First-principles data

Task: estimate the PBEsol+SOC result for EuSe2 (Immm).
Answer: computed band gap 0.00 eV

Task: estimate the WC result for Co2 Sc2 Zn1 (Immm, #71).
Answer: computed band gap 0.00 eV

Task: estimate the mBEEF result for Co3 Cu5 Ti8 (P4mm, #99).
Answer: computed band gap 0.00 eV

Q: What does BLYP give for Cd1 Mg1 Te3 Zn1 (P6_3mc, #186)?
A: The computed band gap is 0.85 eV.